monoclinic HfO2, Zr(Hf)-N(i), charge +2, C1 symmetry, local vibrational mode: the 2nd highest of 2, an asymmetric O-N-O stretch
functional: r2SCAN
remark: its lab check passed, but had no case like this
change in harmonic vibrational frequency on ¹⁵N labelling of the ¹⁴N atom of the defect: -18.5 cm^-1

diamond cubic Si, C(i)-H(i), charge 0, C1 symmetry, local vibrational mode: the 2nd highest of 7, a bend or wag of H across its bond to C
functional: r2SCAN
change in harmonic wavenumber when the defect's carbon-12 atom is replaced by carbon-13: -3.2 cm^-1

alpha-quartz SiO2 [P3221], C on Si's site next to Hf on Si's site, charge 0, C1 symmetry, local vibrational mode: the 5th highest of 5, mostly of atoms other than the defect's C, in a phonon gap
functional: r2SCAN
remark: its lab check passed, but had no case like this; the structure may be metastable in r2SCAN; may lie within the host's longitudinal optical band
change in harmonic wavenumber when the defect's carbon-12 atom is replaced by carbon-13: -1.2 cm^-1

4H-SiC [P63mc], Mg on Si's site next to interstitial H, 4H polytype, charge 0, C1 but nearly Cs symmetry, local vibrational mode: the highest of 3, mainly a stretch of C-H
functional: r2SCAN
remark: a nearby empty level may soften the modes too much; rough, as the stretch pulls hard on its neighbours
change in harmonic wavenumber upon deuteration at the defect's H site: -863.7 cm^-1
ratio of harmonic wavenumbers before and after replacing the H atom in the defect with deuterium: 1.370
harmonic wavenumber shift on replacing ¹²C with ¹³C at a neighboring site 1.08 Å from the defect H atom: -7.7 cm^-1